Task: estimate the PBE0-D3(BJ)//ωB97X-D3(BJ) result for the gas-phase protolysis SnCl4 + CH3CH2OH → Sn(CH3CH2O)Cl3 + HCl (remark: the same calculation in ωB97M-V missed its lab check on activation energies; the saddle lies below the separated products).
Answer: enthalpic barrier at 298 K from infinitely separated reactants along the singlet reaction path 36.2 kJ mol⁻¹

Q: What does r2SCAN+rVV10 give for Ge(100)-(2×1), with one Cl on each dimer atom, after adsorbing 0.8 O per nm² (1.28 nm² cell) (remark: a rebuilt layer, which a real surface needn't reach; this method missed its lab check on level shifts)?
A: The shift of the vacuum level from the unmodified surface, relative to the potential deep in the slab is 0.06 eV.

Task: estimate the PBEsol ΔSCF on r2SCAN+rVV10 geometries result for an F atom (bonded to 2 Hf of the surface) of reacted NF3 (split into F2N (on N) and F (on Hf)) on amine-functionalized monoclinic HfO2(001) bearing 3.8 bridging NH2 and 3.8 bridging OH groups per square nanometer (surface coverage 0.95 nm⁻²) (remark: its lab check passed, but had no case like this; the surface is metastable, as it has a lower form; other products may be lower).
Answer: F 1s binding energy (referenced to the vacuum level of the adsorbate-free surface, calibrated to one measured line) 689.23 eV

Task: estimate the LAK with a full core hole on r2SCAN geometries result for an O atom (neighbours Ga at 1.91 Å (which has 4 O), Zn at 1.92 Å (4 O), Zn at 1.98 Å (4 O), Zn at 2.17 Å (4 O); 3.84 Å from the defect) at an O vacancy (charge 0; the missing O was bonded to 2 Ga and 1 Zn; nearest metals Ga at 1.5 Å, Ga at 1.7 Å, Ga at 3.5 Å, Ga at 3.6 Å and Zn at 3.6 Å) in amorphous Ga-Zn oxide (Ga:Zn = 1:1) (1 eV broadening, energy scale calibrated to ZnO's measured peak) (remark: not checked against measurements; a learned potential made the glass; includes a lasting rearrangement of the glass).
Answer: O K-edge XAS peak cross-section (1st of 3 peaks) 1.08 Mb, O K-edge XAS intensity at the top of peak 2 of 3 (as a cross section) 1.03 Mb and O K-edge absorption cross section at the 3rd of 3 peaks 0.37 Mb

Task: estimate the result of a mean-field microkinetic model on r2SCAN+rVV10//rev-vdW-DF2 (worse than guessing on published processes) for thermal ALD of Ni2Al3 on Al-terminated Ni2Al3(10-11) from Ni(iPr-dad)2, then Al(CH3)2Cl, then H2 (doses: 10 Pa for 2 s then 100 Pa for 10 s then 100 Pa for 10 s, with 5 s purges, iPr-dad: 1,4-diisopropyl-1,4-diazabutadiene) (remark: this model missed its lab check; the precursor already loosens a ligand as it lands; the model has no sink for the precursor's carbon, so any that stays limits growth; saturation is unsure, as dense layers rebuild the surface; the cycles deposit an excess of the co-reactant's metal, with solid AlN favoured; the co-reactant alone keeps depositing its own metal).
Answer: net Al loading per cycle at T = 300 °C 1.1 atoms/nm² and net Ni loading per cycle at T = 300 °C 0.00 atoms/nm²

Q: What does r2SCAN with half a core hole give for an O atom (neighbours Zn at 1.97 Å (which has 4 O), Zn at 2.03 Å (4 O), In at 2.11 Å (5 O), In at 2.31 Å (6 O); 2.23 Å from the defect) at an O vacancy (charge +2; the missing O was bonded to 2 In and 2 Zn; nearest metals Zn at 1.7 Å, In at 2.2 Å, In at 2.3 Å, Zn at 2.9 Å and Zn at 3.2 Å) in In-Zn-O in the amorphous phase (In:Zn at. ratio 1:2) (broadening of 1 eV, energy axis shifted so the ZnO peak matches experiment) (remark: such values missed their lab check; a learned potential made the glass)?
A: The oxygen K-edge photoabsorption onset (defined by σ reaching 0.25 Mb) is 531.53 eV, the O K-edge XAS intensity-weighted average energy (IWAE, 528–548 eV) is 538.37 eV, the E_peak (O K-edge XAS, peak 1 of 2) is 534.3 eV and the O K-edge photoabsorption peak location (no. 2 of 2) is 537.6 eV.

Task: estimate the transition-state theory on rev-vdW-DF2//r2SCAN+rVV10 result for the reaction Zn(CH3)2(g) → ZnCH3* + CH3* (dissociative adsorption; ZnCH3 goes to the As atom and CH3 to the Ga atom) at two bonded surface atoms (bare Ga and bare As) on clean GaAs(111)A-2×2 (1.66 nm² cell) (remark: r2SCAN+rVV10 missed its lab check on barriers; a lower path may exist).
Answer: log10 of the rate in s⁻¹ per unoccupied site for gas-phase reactant at 1 Torr crossing the barrier at 400 °C 1.2, log10 of the rate in s⁻¹ per unoccupied site for gas-phase reactant at 1 Torr crossing the barrier at 550 °C 1.3, log10 of the rate in s⁻¹ per unoccupied site for gas-phase reactant at 1 Torr crossing the barrier at 700 °C 1.4, log₁₀ of the first-order rate constant for reaction from the adsorbed state, in s⁻¹, at 400 °C 10.0, log₁₀ of the first-order rate constant for reaction from the adsorbed state, in s⁻¹, at 550 °C 10.4 and log₁₀ of the first-order rate constant for reaction from the adsorbed state, in s⁻¹, at 700 °C 10.7

Task: estimate the RPBE//rev-vdW-DF2 result for the reaction Ti(CH3)(NH3)Cp2* → Ti(CH3)Cp2* + NH3* on N/Ti-terminated TiN(100) (remark: this method puts whole depositions too far uphill).
Answer: reaction energy at infinite separation of the adsorbed species 0.40 eV

Task: estimate the r2SCAN meta-GGA result for interstitial B at the C core of the Lomer edge dislocation in SiC (silicon carbide) (F-43m, cubic) (Burgers vector 1/2⟨110⟩, line along ⟨110⟩, glide plane (001), core structure: 5/7 ring, one defect per 12.3 Å of line) (remark: this method missed its lab check in Si; the crystal between the cell's cores is strongly sheared).
Answer: Eb to the dislocation (Eb > 0 attractive), EF − E_VBM = 0.34 eV 2.42 eV and Eb to the dislocation (Eb > 0 attractive), EF − E_VBM = 1.66 eV 3.83 eV

Q: What does r2SCAN on HSE06 geometries give for a defect pair of a substitutional Y impurity at the Ge site and a substitutional F impurity at the O site in α-quartz germanium dioxide (charge -1, spin 1/2, about C1 symmetry, nucleus: O with 1 Ge at 1.69 Å and 1 Y at 2.09 Å, 3.38 Å from the atom with the most spin) (remark: this charge is never the stable one)?
A: The e²qQ/h for ¹⁷O is -6.27 MHz and the spin density integrated over the atom's Voronoi cell is 0.022 electrons.

Task: estimate the r2SCAN molecular dynamics result for the recoil ejection of SiF from the surface of α-quartz SiO2(0001) + 0.7 HF nm⁻² (added to the bare, siloxane-closed surface) (23.94 eV center-of-mass recoil of SiF along the outward normal, with its Si atom 1.52 Å below the highest atom and 3 Si-O bonds to the substrate, cell area 1.44 nm², T = 0 K, one trajectory).
Answer: normal translational energy of SiF at t = 58.77 fs 4.28 eV, normal translational energy of SiF at t = 71.03 fs 3.84 eV and normal translational energy of SiF at t = 84.41 fs 3.60 eV

Task: estimate the optB86b-vdW on r2SCAN geometries result for Pd on Au's site in AuAl2 (Fm-3m) (remark: not checked against measurements).
Answer: defect formation energy of dissolved Pd, chemical potentials fixed by bulk Pd and bulk Au -0.63 eV

Task: estimate the r2SCAN+rVV10 result for ML GeS (structure type: SnS) (at +2% strain along the zigzag axis with the other axis held, in a form that is relaxed from a start with the two planes slid opposite ways, and the metals close together between the chalcogens, on the polar form's lattice) (remark: not checked against measurements).
Answer: energy relative to the polar phase 26.27 meV per 4-atom cell

Q: What does rev-vdW-DF2 give for CHCHC adsorbed on the Si/Ti-terminated Ti5Si3(0001) surface (remark: the program warned about an electronic state)?
A: The sum of net atomic Bader charges over the adsorbate is -2.05 e, the adsorbate-induced work function change, one adsorbate per 1.44 nm² is -0.19 eV and the highest harmonic vibrational frequency of the adsorbate is 2997 1/cm.

Q: What does LC-ωPBE-D3(BJ)/SMD//B3LYP-D4 give for the cleavage of the Si-N bond in Si(NH2)2(OH)-NHSiH3 (a Si3N4 model cluster) by aqueous F⁻ (4 additional explicit waters, etchant concentration 1 mol/L, associative mechanism, alternative to the lowest-energy path located) (remark: this method missed its lab check; ωB97M-V's Si-N barriers are far below those from measured etch rates)?
A: The Gibbs free energy barrier at 25 °C (largest rise from the reactants or any preceding minimum) is 83.4 kJ mol⁻¹.

Task: estimate the r2SCAN meta-GGA result for a Zn atom (bonded to 4 O at 1.97 to 2.10 Å) in amorphous In-Ga-Zn oxide (In:Ga:Zn = 4:1:1) (defect-free, quenched sample 6) (remark: such values missed their lab check; a learned potential made the glass).
Answer: C_Q(⁶⁷Zn) 20.1 MHz and quadrupole asymmetry parameter η 0.56

Q: What does DFT (PBEsol) give for the band of the symmetric Mo-C stretch of C bonded to Mo and O (mixed with the skeletal bend at C bonded to Mo and O; one mode per cell) at the reacting site after the step Mo(CO)6 → Mo(CO)5* + CO* on bare copper (111) substrate (cell area 0.9 nm²) (remark: not checked against measurements; the product may have lower forms)?
A: The infrared intensity I⊥ (per cell, field perpendicular to the surface plane) is 0.3 km/mol.

Task: estimate the HSE06 hybrid DFT result for Li on Zn's site next to W on In's site in InGaZnO4 (P2/m) (Ga and Zn ordered in rows, charge +1, spin 1/2, on the In site with 6 O at a mean 2.19 Å, about C1 symmetry, nucleus: Ga with 5 O at 1.84 to 2.11 Å, 3.6 Å from the atom with the most spin) (remark: sensitive to the k-mesh).
Answer: ⁶⁹Ga nuclear quadrupole coupling eQV_zz/h 25.0 MHz, η 0.57, spin density integrated over the atom's Voronoi cell 0.003 electrons, spin-up minus spin-down s occupation in the atom's PAW sphere 0.001 electrons and p contribution to the site's PAW-sphere spin magnetisation 0.002 electrons

Q: What does r2SCAN on HSE06 geometries give for a substitutional Bi impurity at the Si site in Si2N2O (disilicon dinitride oxide) (Cmc21, orthorhombic) (charge 0, spin 1/2, about C1 symmetry, nucleus: N with 2 Si at 1.69 to 1.70 Å and 1 Bi at 2.12 Å, 3.46 Å from the atom with the most spin) (remark: in a test radical the isotropic part was over 25% off the all-electron value)?
A: The ¹⁴N isotropic hyperfine coupling constant is 22.6 MHz and the ¹⁴N anisotropic hyperfine constant b (A∥ = a + 2b) is 3.62 MHz.

Q: What does r2SCAN+rVV10 give for the reaction Hf-O + H2 → Hf-H + H-O of one molecule with one Hf-O bond in amorphous HfAl2O5 (at one 2.07 Å bond picked for a low product, with the attacked Hf bonded to 7 O, and the leaving O to 2 Al and 1 Hf at angles of 103° and 104° to the bond) (remark: barely checked against measurements; a learned potential made the glass; probably about 0.2 eV too low, to judge by coupled cluster on molecules; the search is unsure in glasses with a metal; the attacked bond doesn't fully break; a higher saddle may lie on the way)?
A: The transition state energy ETS (referenced to the free gas and pristine glass) is 1.58 eV and the E_act with respect to the molecule's most favorable state next to the bond is 1.04 eV.

Task: estimate the rev-vdW-DF2 result for Cu(hfac)2 adsorbed on Al/Cu-terminated θ-CuAl2(101) (hfac: hexafluoroacetylacetonate) (remark: a bond is so stretched that an adsorbate may be little more than its pieces; some starts fell apart, so it may be short-lived).
Answer: ΔZPVE on adsorption -0.08 eV, sum of net atomic Bader charges over the adsorbate -3.04 e, adsorbate-induced work function change, one adsorbate per 1.88 nm² 0.26 eV and highest harmonic vibrational frequency of the adsorbate 3144 1/cm

Q: What does HSE06 on r2SCAN geometries give for BeO (P63mc) (wurtzite structure, in shear on (0001) along [1-100], other stresses relaxed) (remark: on a coarse k-mesh that may miss the band edges)?
A: The band-gap energy at the highest point of the r2SCAN stress–strain curve is 8.33 eV.

Q: What does r2SCAN meta-GGA give for an O atom (bonded to 2 In and 1 Ga; 2.82 Å from the defect) at interstitial H (charge -1; as a hydroxyl; nearest metals Ga at 2.4 Å, In at 2.5 Å, In at 2.6 Å, Ga at 2.6 Å and Ga at 2.8 Å) in amorphous In-Ga oxide (In:Ga = 1:1) (remark: such values missed their lab check; a learned potential made the glass; it may ionize in a larger cell; metals trap two of the electrons, and in HSE06 such forms are almost never as stable as charge +1; includes a lasting rearrangement of the glass)?
A: The C_Q (e²qQ/h) of ¹⁷O is 5.32 MHz and the quadrupole asymmetry parameter η is 0.46.

Task: estimate the LAK on r2SCAN geometries result for a Ga atom (bonded to 4 O; 3.58 Å from the defect) at an O vacancy holding one H (charge -1; as H on metal; the missing O was bonded to 3 Ga; nearest metals Ga at 1.7 Å, Ga at 1.7 Å, Ga at 2.0 Å, Ga at 3.3 Å and Ga at 3.3 Å) in amorphous Ga2O3 (remark: such values missed their lab check; a learned potential made the glass; metals trap two of the electrons; the sign means little, as η is near 1).
Answer: ⁷¹Ga quadrupole coupling constant (C_Q) 10.4 MHz

Q: What does HSE06 hybrid DFT give for a Si vacancy defect near the (001) Si/Si4O5N2 interface (1.0 Å deep in the Si from interface 1, site with 1 O and 3 Si bonds) (remark: one site in one model)?
A: The total spin magnetization in charge state -2 is 0.00 μB and the closest O···Si approach across the vacancy at charge state -2 is 1.75 Å.

Q: What does r2SCAN+rVV10 with HSE06 band edges give for an interstitial Co atom in Mg3CdTe4 (P-43m, cubic) (chemically ordered alloy) (remark: a lower state may be missing)?
A: The zero-phonon line for electron capture in charge state +2 is 2.09 eV, the reorganisation energy λ for electron capture by a centre of charge +2 is 0.30 eV, the average phonon energy ⟨ħω⟩ for electron trapping at a defect of charge +2 is 21 meV, the lower bound on the electron–phonon coupling strength (Huang–Rhys S) for electron capture at defect charge +2 is 14.2, the classical barrier for nonradiative electron capture in the +2 charge state is 2.70 eV and the FWHM at 300 K of the luminescence from electron capture by a centre of charge +2 is 0.30 eV.

Q: What does HSE06 hybrid DFT give for a Si dangling bond (backed by two O and one Si) with P in place of the Si near the interface of SiO2 on Si(111) (1.4 Å into the amorphous SiO2 from interface 1) (remark: one site in one model; shallow levels aren't counted)?
A: The charge state of lowest formation energy over the whole Si band gap is 0.00 e.

Task: estimate the TASK result for As on In's site near the interface of HfO2 on In-terminated InAs(001) (6.7 Å into the InAs from interface 2, the lower cation-terminated (001) face of InAs against HfO2, at a site bonded to 4 As) (remark: one site in one model; the same calculation in HSE06 missed its lab check).
Answer: defect transition level (+2/+1) above EV of InAs 0.29 eV and defect transition level (+1/0) above EV of InAs 0.57 eV

Q: What does HSE06 ΔSCF give for an O atom (bonded to 2 Al at 1.80 to 1.96 Å and 1 Ge at 1.89 Å; 2.1 Å from the defect's centre; 1.8 Å into the amorphous Al2O3 from the interface) at a Ge dangling bond (backed by three Ge) with added F (charge 0; 0.4 Å into the amorphous Al2O3 from the interface) in a stack of Al2O3/Ge(001) (remark: atoms' shifts narrowly missed their lab check; one small model of the interface; the defect has rebonded away from its first site)?
A: The O 1s BE shift (reference: mean peak position inside the amorphous Al2O3, defect absent) is -0.44 eV.

Q: What does r2SCAN meta-GGA give for Ru_Co at the Σ9 (221)[1-10] STGB in fluorite-structured CoSi2 (1.27 nm² per solute atom) (remark: not checked against measurements)?
A: The energy change on moving the solute from a substitutional site in bulk CoSi2 to the most stable segregation site is -0.80 eV.

Task: estimate the one-shot HSE06 on r2SCAN+rVV10 orbitals and geometries result for a freestanding (100)-oriented HfO2 thin film 6 cation layers thick, cut from the ferroelectric orthorhombic Pca2_1 phase (polar axis ∥ c, uncapped, 1×2 cell, Hf-site Ca doping in the first subsurface cation plane, 1 Ca and 1 O vacancy per 51 Å²) (remark: the same calculation in r2SCAN+rVV10 missed its lab check; includes a move of the O vacancy to the surface; the doped film is only metastable with the dopants in the middle; includes a rearrangement of a face with the dopants in the middle).
Answer: Ca segregation energy relative to the film center, negative when favorable -0.630 eV per Ca

Q: What does rev-vdW-DF2 give for Rh(C2H4)2(acac) adsorbed on Rh(211) precovered with 7.9 NH per nm² (1.78 nm² cell, acac: acetylacetonate) (remark: this method missed its lab check on clean surfaces)?
A: The Ead (negative = bound) is -1.24 eV.